Calculated properties

orthorhombic Hf₂V₂C₃N [No. 47]
functional: DFT (r2SCAN)
density of states within about 0.2 eV of the Fermi level: 0.372 states/eV per atom

rhombohedral ordered Sn₀.₅Ge₀.₁₂₅Si₀.₃₇₅ [No. 160], under +6.75% shear between [11̄00] and [0001]
functional: DFT (r2SCAN)
density of states within about 0.2 eV of the Fermi level: 0.171 states/eV per atom
energy relative to the unstrained cell: 11.66 meV/atom
shear stress: 2.065 GPa

cubic Li₂IrSb [No. 216]
functional: DFT (r2SCAN)
density of states within about 0.2 eV of the Fermi level: 0.435 states/eV per atom
mean Fermi velocity: 7.181 10⁵ m/s
Drude plasma energy (mean over directions): 6.465 eV
resistivity times mean free path, ρλ (mean over directions): 9.099 10⁻¹⁶ Ω m²

LaAuAl [P-62m], on the lattice of LaNiAl
functional: hybrid DFT (HSE06)
remark: doubtful
density of states within about 0.2 eV of the Fermi level: 0.276 states/eV per atom

rhombohedral BaPdZn₂ [No. 166], under biaxial strain of +3.6% in the (0001) plane
functional: DFT (PBEsol)
density of states within about 0.2 eV of the Fermi level: 0.548 states/eV per atom
mean Fermi velocity: 5.295 10⁵ m/s
energy relative to the unstrained cell: 26.31 meV/atom
mean in-plane stress, positive in tension: 4.782 GPa

tetragonal LaCu₂Zn₂ [No. 139]
functional: DFT (r2SCAN)
density of states within about 0.2 eV of the Fermi level: 0.657 states/eV per atom

rhombohedral Ag₂InSnSb₂ [No. 160], uniaxially strained by -0.75% along [0001]
functional: AM05
density of states within about 0.2 eV of the Fermi level: 0.402 states/eV per atom

orthorhombic Nb₂Co [No. 69]
functional: DFT (PBEsol)
density of states within about 0.2 eV of the Fermi level: 1.169 states/eV per atom
mean Fermi velocity: 3.022 10⁵ m/s
spin polarisation near the Fermi level: -4.15 %
largest spin moment on one atom: 0.200 μB